formula & case & functional & remark & ΔEB(Ga 1s, initial state) with respect to the pristine-film Ga average [eV] & Ga 1s binding energy shift without final-state effects, relative to the same atom in the absence of the defect [eV] \\
\hline
amorphous oxide with a metal composition of In:Ga:Zn = 1:4:1 & Ga atom (neighbours O at 1.89, 1.93, 2.02 and 2.05 Å; H at 1.56 Å; nearest metal Ga at 3.01 Å; 1.56 Å from the defect) at interstitial H (charge -1; as H on metal; nearest metals Ga at 1.6 Å, Zn at 2.7 Å, Ga at 3.1 Å, Ga at 3.2 Å and Zn at 3.3 Å) & DFT (r2SCAN) & not checked against measurements; a learned potential made the glass; usually not the lowest form at this charge; without the cell's charged background, about 0.2 eV higher per unit of positive charge; with the core hole its sign may differ & -0.63 & -0.78 \\